Simulation summary

Formula & Symmetry & Case & Functional & Remark & Result \\
\hline
oxidation of the SiGe model compound Si(GeH3)F2–H at the Si–H bond with HO2⁻ in aqueous solution & - & extra explicit H2O: 3, etchant: 1 mol/L, reaction type: multistep oxidation & r2SCAN-D4/SMD//B3LYP-D4 & this method missed its lab check; no saddle was found, so a constrained structure stands in for it & Gibbs energy of the first transition state relative to the separated reactants (Si-O forms, 25 °C) 26.6 kJ/mol \\
amorphous Si3N4 with 4.3 NH2 and 4.3 NH per 100 Å² of surface & - & benzenethiol adsorbed, surface cell area 1.16 nm², p = 10 Pa & transition-state theory on optB88-vdW//r2SCAN+rVV10 & not checked against measurements; one patch of a glass that a learned potential made; the slab has a lower form & log10 of the equilibrium fractional coverage by the intact molecule, ignoring reactions (250 °C) -5.2 \\
ordered Hf0.5Zr0.5O2 & Pc, monoclinic & titanium dopant on a hafnium site, polar orthorhombic phase, Hf and Zr in alternate (001) planes, charge -1, spin 1/2, about C1 symmetry, nucleus: Hf with 7 O at 2.04 to 2.30 Å, 3.75 Å from the atom with the most spin & DD-PBE0 on HSE06 geometries & hardly checked against measurements for such a metal; the isotropic part lacks core polarization & isotropic ¹⁷⁷Hf hyperfine coupling a 1.23 MHz; axial ¹⁷⁷Hf hyperfine coupling b (A∥ = a + 2b) 0.16 MHz \\
reaction Sc(MeCp)3* → Sc(MeCp)2* + (MeCp)* on Al/Sc-terminated Al3Sc(111) & - & - & harmonic transition-state theory on r2SCAN+rVV10//rev-vdW-DF2 & the same calculation in rev-vdW-DF2 missed its lab check on barriers; only an estimate, as no saddle converged & log10 of the forward rate constant in s⁻¹ (200 °C) 3.9; log10 of the forward rate constant in s⁻¹ (300 °C) 5.4; log10 of the forward rate constant in s⁻¹ (400 °C) 6.4; log10 of the backward rate constant in s⁻¹ (300 °C, per site at unit coverages) -1.2; log10 of the reaction probability per collision from the gas (300 °C) -0.2 \\
PEt3 adsorbed on α-cristobalite SiO2(101) with 4.9 single silanols per nm² & - & coverage 0.61 per nm², intact & RPBE-D3//r2SCAN+rVV10 & the same calculation in r2SCAN+rVV10 missed its lab check & adsorption energy (negative if bound) -0.80 eV \\
the gas-phase dissociation SnClI2 → SnI2 + Cl & - & - & PBE0-D3(BJ)//ωB97X-D3(BJ) & not checked against measurements & bond dissociation energy at 0 K 2.17 eV \\
amorphous InGaZnO4 & - & O atom (neighbours Ga at 1.88 Å (which has 4 O), In at 2.06 Å (5 O), In at 2.10 Å (5 O); 2.52 Å from the defect) at an O vacancy holding one H (charge -1; as H on metal; the missing O was bonded to 1 In, 1 Ga and 1 Zn; nearest metals In at 1.9 Å, Ga at 2.1 Å, Zn at 2.1 Å, Ga at 2.8 Å and Ga at 3.2 Å) & LAK ΔSCF on r2SCAN geometries & not checked against measurements; a learned potential made the glass; it may ionize in a larger cell; metals trap two of the electrons, and in HSE06 such forms are almost never as stable as charge +1; without the cell's charged background, about 0.2 eV higher per unit of positive charge & core-level O 1s binding-energy shift (relative to its element's mean in the defect-free film) 0.01 eV \\
molybdenite (moly disulfide) & P63/mmc, hexagonal & carbon–carbon defect pair (C_{S}–C_{S}), 2H structure, lattice parameters fixed at measured values, net charge 0 & r²SCAN & such values missed their lab check, which had only other elements & initial-state Mo 3d binding-energy shift from the perfect crystal (mean over 3 atoms 1.8 Å from the defect's centre) -0.40 eV; initial-state S 2p binding-energy shift from the perfect crystal (mean over 12 atoms 3.5 Å from the defect's centre) -0.16 eV \\